1. CeCoC2 (space group Cc): r2SCAN shortest distance between two atoms 1.392 Å